First-principles data

According to LDA, tetragonal (P42/nmc) ZrO2 with Ge on 3.12% of the cation sites and Ce on 3.12% of the cation sites (stress-free, one quasi-random Zr30GeCeO64 cell) (remark: the same calculation in r2SCAN+rVV10 missed its lab check) has an orientationally averaged static dielectric constant, clamped cell of 33.1, a lowest principal clamped static permittivity ε^S of 25.4, an intermediate principal value of the clamped static dielectric tensor of 36.9 and a largest eigenvalue of the static dielectric tensor at fixed strain of 37.1.
According to r2SCAN, t-phase HfO<sub>2</sub> (space group P42/nmc) with 6.25 cation% Ba and 12.5 cation% Nb (relaxed lattice parameters and positions (zero stress), one Hf<sub>26</sub>Nb<sub>4</sub>Ba<sub>2</sub>O<sub>64</sub> SQS, no configurational averaging) (remark: the same calculation in r2SCAN+rVV10 missed its lab check; the tetragonal cell is distorted, and is tetragonal only on average; the cell is held, and may deform if free) has an orientationally averaged static dielectric constant, clamped cell of 28.4, a lowest principal clamped static permittivity ε^S of 17.5, an intermediate principal value of the clamped static dielectric tensor of 26.3 and a largest eigenvalue of the static dielectric tensor at fixed strain of 41.6.
According to r2SCAN, P21/c HfO<sub>2</sub> with 18.8% of the cations replaced by Pr, charge-balanced by O vacancies at 4.69% site concentration (relaxed lattice parameters and positions (zero stress), one Hf<sub>26</sub>Pr<sub>6</sub>O<sub>61</sub> SQS, no configurational averaging) has an orientationally averaged static dielectric constant, clamped cell of 18.9, a lowest principal clamped static permittivity ε^S of 16.6, an intermediate principal value of the clamped static dielectric tensor of 19.0 and a largest eigenvalue of the static dielectric tensor at fixed strain of 21.0.
According to r²SCAN+rVV10 with PBEsol's Born charges and ε∞, perovskite BaZrO<sub>3</sub> with 1 Ba replaced by Cd in a supercell of 8 formula units (stress-relaxed, space-group Pm, pseudocubic axes a ≤ b ≤ c, single-domain at 0 K, constant-strain conditions) (remark: this method missed its lab check; the cell is polar, so this may be a frozen ferroelectric's response) has an average static permittivity ⟨ε<sub>s</sub>⟩ of 37.8, a static dielectric constant ε<sub>0</sub> in the a direction of 39.7, a static dielectric tensor component ε<sub>bb</sub> of 35.7 and a static dielectric tensor component ε<sub>cc</sub> of 38.0.
According to HSE06, t-phase Hf<sub>0.5</sub>Zr<sub>0.5</sub>O<sub>2</sub> (space group P42/nmc) with 3.12 cation% Si and 3.12 cation% Ce (relaxed lattice parameters and positions (zero stress), one Hf<sub>15</sub>Zr<sub>15</sub>SiCeO<sub>64</sub> SQS, no configurational averaging) (remark: the same calculation in r2SCAN+rVV10 missed its lab check; the tetragonal cell is distorted, and is tetragonal only on average) has an orientationally averaged static dielectric constant, clamped cell of 29.1, a lowest principal clamped static permittivity ε^S of 19.3, an intermediate principal value of the clamped static dielectric tensor of 32.3 and a largest eigenvalue of the static dielectric tensor at fixed strain of 35.8.
According to LDA, t-phase HfO<sub>2</sub> (space group P42/nmc) with 6.25 cation% Si and 6.25 cation% Sn (relaxed lattice parameters and positions (zero stress), one Hf<sub>28</sub>Si<sub>2</sub>Sn<sub>2</sub>O<sub>64</sub> SQS, no configurational averaging) (remark: the same calculation in r2SCAN+rVV10 missed its lab check; the tetragonal cell is distorted, and is tetragonal only on average; functionals disagree widely) has an orientationally averaged static dielectric constant, clamped cell of 34.2, a lowest principal clamped static permittivity ε^S of 17.3, an intermediate principal value of the clamped static dielectric tensor of 40.0 and a largest eigenvalue of the static dielectric tensor at fixed strain of 45.2.
At the r²SCAN+rVV10 with PBEsol's Born charges and ε∞ level, perovskite BaTiO3 with 2 Bi for Ba and 2 Sc for Ti in 8 formula units (one quasi-random cell, stress-free, space group Cm, pseudocubic axes a ≤ b ≤ c, single domain at 0 K and fixed strain) (remark: this method missed its lab check; the cell is polar, so this may be a frozen ferroelectric's response) shows an average static permittivity ⟨ε<sub>s</sub>⟩ of 54.1, a static dielectric constant ε<sub>0</sub> in the a direction of 71.5, a static dielectric tensor component ε<sub>bb</sub> of 71.5 and a static dielectric tensor component ε<sub>cc</sub> of 19.1.
At the HSE06 level, tetragonal P42/nmc ZrO<sub>2</sub> with La substituting 6.25% of the cation sites and Cl substituting 3.12% of the anion sites (relaxed lattice parameters and positions (zero stress), one Zr<sub>30</sub>La<sub>2</sub>O<sub>62</sub>Cl<sub>2</sub> SQS, no configurational averaging) (remark: the same calculation in r2SCAN+rVV10 missed its lab check; the tetragonal cell is distorted, and is tetragonal only on average) shows an orientationally averaged static dielectric constant, clamped cell of 33.2, a lowest principal clamped static permittivity ε^S of 23.2, an intermediate principal value of the clamped static dielectric tensor of 31.8 and a largest eigenvalue of the static dielectric tensor at fixed strain of 44.7.
According to PBEsol, perovskite KNbO3 ((110) film at 0% biaxial strain, space group R3m, pseudocubic axes a ≤ b, single domain at 0 K and fixed strain) (remark: the same calculation in r2SCAN+rVV10 missed its lab check; the cell is polar, so this may be a frozen ferroelectric's response; one mode may be slightly unstable) has an average static permittivity ⟨ε<sub>s</sub>⟩ of 44.6, a static dielectric constant perpendicular to the film of 37.1, a static dielectric constant ε<sub>0</sub> in the a direction of 44.3, a static dielectric tensor component ε<sub>bb</sub> of 44.3 and a static dielectric tensor component ε<sub>cc</sub> of 45.1.
At the r2SCAN level, tetragonal (P42/nmc) ZrO2 with Y on 6.25% of the cation sites and H on 3.12% of the anion sites (stress-free, one quasi-random Zr30Y2O62H2 cell) (remark: the same calculation in r2SCAN+rVV10 missed its lab check) shows an orientationally averaged static dielectric constant, clamped cell of 51.9, a lowest principal clamped static permittivity ε^S of 19.2, an intermediate principal value of the clamped static dielectric tensor of 65.7 and a largest eigenvalue of the static dielectric tensor at fixed strain of 70.8.
At the PBEsol level, rutile-type TiO<sub>2</sub> with 2 Sc and 1 W substituted on the Ti sublattice per 16-formula-unit cell (Cm symmetry, lowest in energy of the configurations tested, zero-stress cell, axes as in ideal rutile (a ≤ b), single domain at constant strain and 0 K) (remark: the same calculation in r2SCAN+rVV10 missed its lab check; the rutile cell can't hold a distortion that may lower it; functionals disagree on how polar it is; undoped rutile TiO2 comes out much too soft) shows an average static permittivity ⟨ε<sub>s</sub>⟩ of 222, a static dielectric constant ε<sub>0</sub> in the a direction of 224, a static dielectric tensor component ε<sub>bb</sub> of 224 and a static dielectric tensor component ε<sub>cc</sub> of 218.
At the r2SCAN level, t-phase HfO<sub>2</sub> (space group P42/nmc) with 3.12 cation% Y and 3.12 cation% P (relaxed lattice parameters and positions (zero stress), one Hf<sub>30</sub>YPO<sub>64</sub> SQS, no configurational averaging) (remark: the same calculation in r2SCAN+rVV10 missed its lab check; the tetragonal cell is distorted, and is tetragonal only on average; the cell is held, and may deform if free) shows an orientationally averaged static dielectric constant, clamped cell of 40.7, a lowest principal clamped static permittivity ε^S of 22.0, an intermediate principal value of the clamped static dielectric tensor of 36.4 and a largest eigenvalue of the static dielectric tensor at fixed strain of 63.6.
At the PBEsol level, polar orthorhombic (Pca21) Hf0.5Zr0.5O2 with K on 6.25% of the cation sites and compensating vacancies on 4.69% of the O sites (stress-free, one quasi-random Hf15Zr15K2O61 cell) (remark: a more distorted form of the stress-free polar phase is lower) shows an orientationally averaged static dielectric constant, clamped cell of 23.4, a static dielectric tensor component ε<sub>11</sub> at fixed strain, with 1 along the long axis a of 21.3, a b-axis static k value at fixed strain of 24.3 and a low-frequency dielectric constant along [001], the polar axis, at constant strain of 24.7.
According to LDA, Ga/V co-substituted ZrO<sub>2</sub> (monoclinic, P21/c) with cation fractions of 9.38% and 9.38%, respectively (relaxed lattice parameters and positions (zero stress), one Zr<sub>26</sub>Ga<sub>3</sub>V<sub>3</sub>O<sub>64</sub> SQS, no configurational averaging) has an orientationally averaged static dielectric constant, clamped cell of 22.3, a lowest principal clamped static permittivity ε^S of 17.4, an intermediate principal value of the clamped static dielectric tensor of 23.7 and a largest eigenvalue of the static dielectric tensor at fixed strain of 25.8.
At the LDA level, Hf<sub>0.5</sub>Zr<sub>0.5</sub>O<sub>2</sub>:(Sc,P) in the polar Pca2₁ phase, on 6.25% and 6.25% of cation sites respectively (relaxed lattice parameters and positions (zero stress), one Hf<sub>14</sub>Zr<sub>14</sub>Sc<sub>2</sub>P<sub>2</sub>O<sub>64</sub> SQS, no configurational averaging) shows an orientationally averaged static dielectric constant, clamped cell of 23.4, a static dielectric tensor component ε<sub>11</sub> at fixed strain, with 1 along the long axis a of 20.8, a b-axis static k value at fixed strain of 23.8 and a low-frequency dielectric constant along [001], the polar axis, at constant strain of 25.7.
According to HSE06, ZrO<sub>2</sub>:(Ba,Mo) in the polar Pca2₁ phase, on 3.12% and 3.12% of cation sites respectively (relaxed lattice parameters and positions (zero stress), one Zr<sub>30</sub>BaMoO<sub>64</sub> SQS, no configurational averaging) has an orientationally averaged static dielectric constant, clamped cell of 29.2, a static dielectric tensor component ε<sub>11</sub> at fixed strain, with 1 along the long axis a of 22.2, a b-axis static k value at fixed strain of 33.2 and a low-frequency dielectric constant along [001], the polar axis, at constant strain of 32.1.
At the r²SCAN+rVV10 level, La-doped tetragonal (P42/nmc) Hf<sub>0.25</sub>Zr<sub>0.75</sub>O<sub>2</sub> with La on 12.5% of cation sites and compensating vacancies on 3.12% of O sites (relaxed lattice parameters and positions (zero stress), one Zr<sub>21</sub>Hf<sub>7</sub>La<sub>4</sub>O<sub>62</sub> SQS, no configurational averaging) (remark: this method missed its lab check; the tetragonal cell is distorted, and is tetragonal only on average) shows an orientationally averaged static dielectric constant, clamped cell of 32.5, a lowest principal clamped static permittivity ε^S of 28.3, an intermediate principal value of the clamped static dielectric tensor of 31.4 and a largest eigenvalue of the static dielectric tensor at fixed strain of 37.7.
At the PBEsol level, a periodic (001) heterostructure of alternating BaTiO<sub>3</sub> and BaZrO<sub>3</sub> perovskite layers (2 and 2 cation planes in turn, stress-free, space group Pnc2, pseudocubic axes a ≤ b, single domain at 0 K and fixed strain) (remark: the same calculation in r2SCAN+rVV10 missed its lab check; the cell is polar, so this may be a frozen ferroelectric's response) shows an average static permittivity ⟨ε<sub>s</sub>⟩ of 43.0, a static permittivity ε<sub>⊥</sub> perpendicular to the layers of 60.8, a static dielectric constant ε<sub>0</sub> in the a direction of 34.1, a static dielectric tensor component ε<sub>bb</sub> of 34.1 and a static dielectric tensor component ε<sub>cc</sub> of 60.8.
At the LDA level, P21/c Hf<sub>0.5</sub>Zr<sub>0.5</sub>O<sub>2</sub> with 12.5% of the cations replaced by Eu, charge-balanced by O vacancies at 3.12% site concentration (relaxed lattice parameters and positions (zero stress), one Hf<sub>14</sub>Zr<sub>14</sub>Eu<sub>4</sub>O<sub>62</sub> SQS, no configurational averaging) shows an orientationally averaged static dielectric constant, clamped cell of 18.4, a lowest principal clamped static permittivity ε^S of 15.7, an intermediate principal value of the clamped static dielectric tensor of 18.9 and a largest eigenvalue of the static dielectric tensor at fixed strain of 20.5.
According to r2SCAN, P21/c ZrO<sub>2</sub> with 12.5% of the cations replaced by Ga, charge-balanced by O vacancies at 3.12% site concentration (coherent with the (111) plane of the polar phase at 0% biaxial strain, in its own most stable orientation, one SQS supercell (Zr<sub>28</sub>Ga<sub>4</sub>O<sub>62</sub>)) (remark: not checked against measurements; the monoclinic phase is strongly distorted) has an orientationally averaged static dielectric constant, clamped cell of 25.4, a static relative permittivity perpendicular to the film, strain fixed, long axis ~55° and twofold axis ~55° from the normal, normal in its acute angle of 21.4, a mean electronic dielectric constant of 4.68, a lowest principal clamped static permittivity ε^S of 17.4, an intermediate principal value of the clamped static dielectric tensor of 23.2 and a largest eigenvalue of the static dielectric tensor at fixed strain of 35.6.
According to PBEsol, a (001) TiO<sub>2</sub>/GeO<sub>2</sub> SL (anatase) (2 then 1 cation planes, unstressed, s.g. C2/c, ideal-anatase setting with a ≤ b, monodomain, 0 K, at constant strain) (remark: the same calculation in r2SCAN+rVV10 missed its lab check) has an average static permittivity ⟨ε<sub>s</sub>⟩ of 23.1, a static permittivity ε<sub>⊥</sub> perpendicular to the layers of 15.9, a static dielectric constant ε<sub>0</sub> in the a direction of 26.7, a static dielectric tensor component ε<sub>bb</sub> of 26.7 and a static dielectric tensor component ε<sub>cc</sub> of 15.9.
At the r²SCAN+rVV10 level, P21/c HfO<sub>2</sub> with 6.25% of the cations replaced by Ba, charge-balanced by O vacancies at 3.12% site concentration (coherent with the (111) plane of the polar phase at +2% biaxial strain, in its own most stable orientation, one SQS supercell (Hf<sub>30</sub>Ba<sub>2</sub>O<sub>62</sub>)) (remark: not checked against measurements; the monoclinic phase is strongly distorted) shows an orientationally averaged static dielectric constant, clamped cell of 26.4, a static relative permittivity perpendicular to the film, strain fixed, long axis ~55° and twofold axis ~55° from the normal, normal in its acute angle of 22.1, a mean electronic dielectric constant of 4.49, a lowest principal clamped static permittivity ε^S of 18.0, an intermediate principal value of the clamped static dielectric tensor of 23.4 and a largest eigenvalue of the static dielectric tensor at fixed strain of 37.8.
According to PBEsol, tetragonal (P42/nmc) Hf0.5Zr0.5O2 with Ca on 6.25% of the cation sites and Ta on 12.5% of the cation sites (stress-free, one quasi-random Hf13Zr13Ta4Ca2O64 cell) (remark: the same calculation in r2SCAN+rVV10 missed its lab check; the tetragonal cell is distorted, and is tetragonal only on average; linear only in small fields) has an orientationally averaged static dielectric constant, clamped cell of 35.3, a lowest principal clamped static permittivity ε^S of 19.3, an intermediate principal value of the clamped static dielectric tensor of 39.3 and a largest eigenvalue of the static dielectric tensor at fixed strain of 47.2.
At the r²SCAN+rVV10 level, Pr-doped tetragonal (P42/nmc) Hf<sub>0.5</sub>Zr<sub>0.5</sub>O<sub>2</sub> with Pr on 6.25% of cation sites and compensating vacancies on 1.56% of O sites (relaxed lattice parameters and positions (zero stress), one Hf<sub>15</sub>Zr<sub>15</sub>Pr<sub>2</sub>O<sub>63</sub> SQS, no configurational averaging) (remark: this method missed its lab check; the tetragonal cell is distorted, and is tetragonal only on average) shows an orientationally averaged static dielectric constant, clamped cell of 53.0, a lowest principal clamped static permittivity ε^S of 21.8, an intermediate principal value of the clamped static dielectric tensor of 48.7 and a largest eigenvalue of the static dielectric tensor at fixed strain of 88.6.